Calculated properties

DFT (PBEsol) gives a sheet of CaOBr in C2/m (1 layer) (remark: doubtful: it includes the strain energy of another functional's geometry) a ΔH$_f$ of -2.13 eV per atom.

HSE06 hybrid DFT predicts that Ca2SiTe4 in Cmmm (remark: doubtful: it includes the strain energy of another functional's geometry) has a ΔH$_f$ of -0.88 eV per atom.

SevenNet-l3i5 (machine-learned potential) gives Bi$_2$Ge$_2$O$_7$ in C2/m, monoclinic a ΔH$_f$ of -1.49 eV per atom.

PET-MAD-S 1.6 (machine-learned potential) gives RuBaPF in P4/nmm, tetragonal a ΔH$_f$ of -2.26 eV per atom.